First-principles data

DFT-r2SCAN gives Rh5TlS8 (C2/m) a magnetization M of 0.00 μB per atom.

DFT-r2SCAN predicts that BeGeN2 (I-42d) (temperature: 300) has a lattice thermal conductivity along [001] at 300 K obtained by solving the BTE with r2SCAN force constants of 88.31 W/m·K.